{"formula": "Ru3PtPd2Si3", "sg": "Pm, #6", "case": "neutral Pt vacancy defect (Vac_Pt), calculated in a cell of 36 atoms", "xc": "GGA-PBEsol", "D(E) averaged from about 0.4 eV below to about 0.4 eV above E_F [states/eV per atom]": 0.712}